{"formula": "famatinite-type Ga0.75Al0.25As", "case": "[100] axis strained uniaxially by +3%", "xc": "MACE-MPA-0 (machine-learned potential)", "energy relative to the unstrained cell [meV/atom]": 3.443, "uniaxial stress, positive in tension [GPa]": 1.565}
{"formula": "monoclinic ordered W0.25Mo0.75O3", "sg": "Pm", "case": "-1.2% equibiaxial strain in (001)", "xc": "rVV10", "energy relative to the unstrained cell [meV/atom]": 2.954, "mean in-plane stress, positive in tension [GPa]": -3.084}
{"formula": "rhombohedral ordered HgS0.6Se0.2Te0.2", "sg": "R3m", "case": "-1.5% equibiaxial strain in (0001)", "xc": "Stillinger-Weber (force field)", "energy relative to the unstrained cell [meV/atom]": 3.411, "mean in-plane stress, positive in tension [GPa]": -1.366}
{"formula": "hexagonal ordered W0.5Mo0.5SSe", "sg": "P-6m2", "case": "-4.5% equibiaxial strain in (0001)", "xc": "PBE+D3(BJ)", "energy relative to the unstrained cell [meV/atom]": 67.41, "mean in-plane stress, positive in tension [GPa]": -13.92}